Simulation summary

Within GGA-PBEsol, neutral H at an interstitial site in rutile (TiO₂) (24-atom host supercell) is found to have a displacement d_max of the most displaced host atom of 0.259 Å.
Within PET-OMat-S+D3(BJ) (machine-learned potential), an In substitutional on Mo (site 3 of 4) in ordered MoS₁.₇₅Se₀.₂₅ (No. 156) (1 out of 16) is found to have a substitution energy E_sub of 4.59 eV.
Within GGA-PBE, In₂Si₂O₇(1 1 0) (No. 12) (film thickness 10.5 Å) is found to have an ionization potential (IP) of 7.25 eV.
Ga2Al3 (C2/m) was studied in r2SCAN meta-GGA (remark: doubtful: it includes the strain energy of another functional's geometry), where its ΔHf equals 0.08 eV atom⁻¹.
Pb substituting for Bi in SnBiSbTe4 (R3m) (1 in 4) was studied in PET-OMat-S (machine-learned potential) (remark: doubtful: it includes the strain energy of another functional's geometry), where its substitution energy E_sub equals -0.22 eV.
Neutral C at an interstitial site in Th-Zn compound ThZn₄ (No. 139) (biaxially strained by -1.5% in the (001) plane, cell of 25 atoms) was studied in GGA-PBEsol, where its average DOS within approximately ±0.4 eV of the Fermi level equals 0.484 states/eV per atom.
Within GGA-PBE, the (001) surface of ZnBi2O6 (P42/mnm) (5.0 Å film) is found to have an ionization potential (IP) of 6.65 eV.
A neutral Te vacancy (next to 3 Pb and 3 Sn) in PbCdSnTe3 (P3m1) (24-atom cell, from the pure elements) was studied in DFT-LDA (remark: doubtful), where its defect formation energy equals 1.92 eV.
Measurements on In (phase not stated) find a mean surface energy of 0.674 J/m² (high temperature, printed temperature unit doubtful). bcc In(1 1 0) (film thickness 10.5 Å) was studied in DFT-LDA, where its surface energy σ equals 0.47 J m-2.
Within GGA-PBE, scheelite CaWO₄(0 0 1) (film thickness 11.5 Å) is found to have an electron affinity of 3.64 eV.
ordered InSe₀.₅S₀.₅ (No. 31) was studied in HSE06 hybrid DFT, where its calculated electronic band gap equals 1.38 eV.
ordered Ga₀.₅Al₀.₅Bi(11-20) (No. 156) (film thickness 6.7 Å) was studied in PBE+D3, where its ionization potential (IP) equals 4.48 eV.
The (001) surface of OsSe2 (Pa-3) (8.9 Å film) was studied in GGA-PBE, where its calculated electronic band gap equals 0.27 eV.
A neutral N interstitial in W2B (I4/mcm) (24-atom cell) was studied in GGA-PBEsol, where its average DOS within approximately ±0.4 eV of the Fermi level equals 0.515 states/eV per atom.
Within GGA-PBE, omega-phase Zr (remark: doubtful) is found to have a mean Fermi velocity ⟨vF⟩ of 2.997 10⁵ m/s.
Within GGA-PBE, a neutral P-on-Zn antisite in HgZn2Sn3P6 (P-4m2) (24-atom cell) is found to have an average outward breathing displacement of the defect's nearest neighbours of 0.013 Å and a displacement d_max of the most displaced host atom of 0.349 Å.
Measurements on SiO2 (phase not stated) find a mean surface energy of 0.287 J/m² (surface free energy in vacuo). Within Tersoff (force field), the (010) surface of SiO2 (Cc) (4.4 Å film) is found to have a surface energy σ of 2.03 J m-2.
The (110) surface of MnNi2 (I4/mmm) (5.6 Å film) was studied in GGA-PBE, where its surface energy σ equals 1.88 J m-2.
Within GGA-PBEsol, the (001) surface of wolframite-type MgWO4 (P2/c) (4.9 Å film) is found to have an ionization potential (IP) of 7.78 eV.
cubic SrHfO₃ was studied in PBE+U, where its cell volume per atom equals 14.2 Å3/atom.
CrSiTe₃ (No. 148) was studied in DFT-LDA (remark: doubtful: it includes the strain energy of another functional's geometry), where its ΔHf equals -0.08 eV atom⁻¹.
Within GGA-PBE, a neutral missing Co atom in Mn-Co-Ni compound MnCoNi₆ (No. 123) (32-atom host supercell) is found to have an average outward breathing displacement of the defect's nearest neighbours of -0.013 Å and a displacement d_max of the most displaced host atom of 0.017 Å.
Within r2SCAN meta-GGA, δ′-LiAl₃(3 1 1) (film thickness 12.1 Å) is found to have a work function of 4.02 eV.
ordered Sc₀.₈Al₀.₂N (No. 71) was studied in GGA-PBEsol, where its polycrystalline shear modulus in the Voigt-Reuss-Hill approximation equals 161.9 GPa, its VRH Young's modulus equals 389.4 GPa, its polycrystalline Poisson's ratio ν (Hill average) equals 0.203, its vL (polycrystal) equals 10.04 km s⁻¹, its transverse elastic wave velocity in the polycrystal equals 6.132 km s⁻¹ and its Debye temperature ΘD from the average sound velocity equals 915.6 K.